Computed values

r²SCAN gives WRuRhAl (P4mm, tetragonal) an electronic DOS in a window of about ±0.2 eV centered on the Fermi energy of 0.577 states/eV per atom, an average band velocity magnitude at EF of 5.357 10⁵ m/s, an orientationally averaged unscreened plasma frequency of 6.023 eV, a Drude plasma frequency for light polarized in the basal plane of 6.219 eV, an unscreened plasma frequency along c of 5.612 eV and a ρ × λ (directional average) of 8.132 10⁻¹⁶ Ω m².